First-principles data

Crystal, Symmetry, Method, Result
trigonal VLiTeO6, "P-31c, no. 163", r2SCAN, nearest-neighbour V–O distance 1.88 Å; nearest-neighbour Te–O distance 1.93 Å; nearest-neighbour Li–O distance 2.27 Å
monoclinic BiLa3Pb4O14, "C2, no. 5", r2SCAN, nearest-neighbour Pb–O distance 2.13 Å; nearest-neighbour Bi–O distance 2.32 Å; nearest-neighbour La–O distance 2.38 Å
monoclinic CrCuCs2S4, "C2/c, no. 15", r2SCAN+rVV10, nearest-neighbour Cr–S distance 2.14 Å; nearest-neighbour Cu–S distance 2.26 Å; nearest-neighbour Cs–S distance 3.41 Å
MgPd5Bi, P4/mmm, r2SCAN, nearest-neighbour Pd–Bi distance 2.76 Å; nearest-neighbour Mg–Pd distance 2.78 Å; nearest-neighbour spacing d(Pd–Pd) 2.78 Å